Simulation summary

[PBE0-D3(BJ) on r²SCAN+rVV10 geometries] a-InGaZnO4, reaction Ga-O + CH3OH → Ga-OCH3 + H-O of one molecule with one Ga-O bond, one scissile bond of 1.84 Å chosen for a low-energy product, 4 O around the attacked Ga, 2 Ga and 1 Zn around the leaving O at 111° and 123° to the scissile bond (remark: not checked against measurements; a learned potential made the glass; other bonds change too; the search is unsure in glasses with a metal): insertion energy of the intact molecule from the gas phase to a site beside the bond in the empty glass = 0.49 eV